ordered W0.25Mo0.75SeTe (space group Cm, #8) / r2SCAN+D3(BJ) (remark: doubtful) / electron effective mass m* 0.60 m0
AgCl6FrKSc (space group F-43m, #216) / DFT-PBEsol (remark: doubtful) / electron effective mass m* 2.51 m0
mercury(II) sulfide (space group Pnma, #62) / rev-vdW-DF2 / electron effective mass m* 0.32 m0 [expt.: HgS (sphalerite, F-43m): electron mass 0.045 m_e]
HfIn2O7Si (space group Cm, #8) / DFT-HSE06 / electron effective mass m* 0.42 m0
ordered MoS0.5SeTe0.5 (space group C2/m, #12) / DFT (LDA) / electron effective mass m* 0.71 m0
BiCsKLaSe4 (space group P2/m, #10) / DFT-r2SCAN (remark: doubtful) / electron effective mass m* 0.39 m0
Tl2PdHgCl6 (space group C2/m) / DFT (LDA) (remark: doubtful) / electron effective mass m* 1.79 m0
hafnium(IV) sulfide (space group R-3m, #166), 2D form, 2-layer / DFT (LDA) / electron effective mass m* 0.41 m0
ordered Mg0.75Zn0.25Se0.75Te0.25 (space group Pmm2, #25) / DFT-r2SCAN / electron effective mass m* 0.20 m0
Hg2Al3GaSe4 (space group Cm) / AK13 (remark: doubtful) / electron effective mass m* 0.53 m0
Mg2VI6 (space group P-31m), sheet, 2 layers / r2SCAN+D3(BJ) (remark: doubtful) / electron effective mass m* 3.53 m0
Ca2SnTe3 (space group Immm, #71) / r2SCAN+rVV10+SOC / electron effective mass m* 0.13 m0
Hf2TiSnS8 (space group P2/m) / r2SCAN+D3(BJ) / electron effective mass m* 0.53 m0
AgLaSSrTe2 (space group Cmcm, #63) / r2SCAN+D3(BJ)-ATM / electron effective mass m* 0.62 m0
NaCN4H3O (space group Pmma, #51), 2D form, 2-layer / DFT-r2SCAN (remark: doubtful) / electron effective mass m* 4.24 m0
ordered PbS0.2Se0.4Te0.4 (space group I4mm, #107) / DFT (LDA) / electron effective mass m* 1.02 m0
BaHCl2 (space group P2/m) / rSCAN / electron effective mass m* 0.62 m0
CaCdI4 (space group C2/m, #12) / rVV10 / electron effective mass m* 0.27 m0
HgSb2Se2Cl2 (space group C2/m) / DFT-HSE06 / electron effective mass m* 0.24 m0
zinc silicon diphosphide (space group Fdd2, #43) / DFT-PBEsol / electron effective mass m* 0.34 m0 [expt.: ZnSiP2 (I-42d): electron mass 0.11 m_e (300 K, Hall effect)]
HfPtS3Se (space group Pm) / DFT (LDA) / electron effective mass m* 0.43 m0
AsHK (space group P1, #1) / DFT-PBEsol / electron effective mass m* 0.40 m0
CI2Y2 (space group P-3m1, #164), 2D form, 2-layer / r2SCAN+rVV10 / electron effective mass m* 0.35 m0
HfO4Sn (space group Pnc2, #30) / OFR2 / electron effective mass m* 0.42 m0
GeSe3Sn (space group P21/c, #14) / HISS / electron effective mass m* 0.53 m0
ordered BiSe0.5S1.5 (space group Cm, #8) / r2SCAN+D3(BJ) (remark: doubtful) / electron effective mass m* 0.39 m0
hafnium trisulphide (space group P21/m, #11) / r2SCAN+D3(BJ) / electron effective mass m* 0.65 m0
CsLuTe2 (space group P63/mmc, #194) / mBEEF / electron effective mass m* 0.47 m0
germanium(II) iodide (space group P63mc, #186), 2D form, 4-layer / GLLB-SC / electron effective mass m* 0.23 m0
ordered Mg0.4Zn0.6Se0.4Te0.6 (space group R3m, #160) / DFT-r2SCAN / electron effective mass m* 0.16 m0
ordered Ba0.5Sr0.5Al2O4 (space group P1, #1) / DFT-PBEsol / electron effective mass m* 0.42 m0
CFFrO3Pb (space group P-6m2, #187) / DFT-PBEsol / electron effective mass m* 0.50 m0